DFT results

| formula | symmetry | system | method | remark | work function [eV] |
|---|---|---|---|---|---|
| (10-10)-oriented hexagonal CoScGe surface | P-62m | 22.0 Å film | r2SCAN meta-GGA | - | 3.59 |
| AlGaCa6 | - | (100) slab, about 13 Å thick ({110} on the underlying tetragonal axes) | HISS+SOC | doubtful: this k-mesh is coarse for a metal | 2.99 |